Simulation summary

* (041) CaAg2Bi2 surface in Cmcm: r2SCAN E_surf 0.49 J/m²
* (010) Ag4CdGe2S7 surface in Cc: r2SCAN (remark: perhaps lowered by a distortion) E_surf 0.41 J/m²
* MgCdTe2 in R3m, (10-14) surface: r2SCAN E_surf 0.44 J/m²
* RbCuO in I4/mmm, (110) surface: r2SCAN+rVV10 E_surf 0.34 J/m²
* (10-2) Mg4Al3Cr4AsS16 surface in P2/m: r2SCAN E_surf 0.86 J/m²
* (112) C3S2 surface in Cmce: r2SCAN+rVV10 E_surf 0.12 J/m²
* (101) Fe5Ga2Si surface in I4/mmm: r2SCAN E_surf 1.79 J/m²
* Ti6C2N in P42/mnm, (113) surface: r2SCAN E_surf 2.66 J/m²
* AgCuZnSnSe4 in I-4, (110) surface: r2SCAN+rVV10 (remark: may be polar) E_surf 0.56 J/m²
* (311) ZrGa2 surface in Cmmm: r2SCAN E_surf 1.39 J/m²
* Al2SnTe in I-42d, (110) surface: r2SCAN+rVV10 E_surf 0.68 J/m²
* HfVO4 in P2/c, (11-1) surface: r2SCAN E_surf 1.06 J/m²
* (001) Gd2RuGa4Sn2 surface in I4/mmm: r2SCAN E_surf 0.60 J/m²
* Sc4TiN4 in I4/m, (310) surface: r2SCAN E_surf 1.46 J/m²
* Pr3CuSi2 in Pnma, (101) surface: r2SCAN E_surf 0.90 J/m²
* (013) ordered Hf0.5Ti1.5N surface in Amm2: PBEsol E_surf 2.50 J/m²
* (112) HfZr2O surface in Pnna: r2SCAN E_surf 1.99 J/m²
* NdBi2TiNbO9 in P21, (100) surface: r2SCAN E_surf 0.92 J/m²
* Hf4TaOs5 in P4/mmm, (110) surface: r2SCAN E_surf 2.57 J/m²
* Hf2C in P-3m1, (0001) surface: r2SCAN E_surf 1.85 J/m²
* (11-1) Ag8Sn3WTe4S8 surface in Cm: r2SCAN+rVV10 E_surf 0.41 J/m²
* (1-21) Pd13Si2 surface in P-1: r2SCAN E_surf 1.50 J/m²
* (001) Li5Cu2Ni3O10 surface in P-1: r2SCAN E_surf 1.28 J/m²
* Al2TeS2 in I41md, (110) surface: r2SCAN+rVV10 E_surf 0.69 J/m²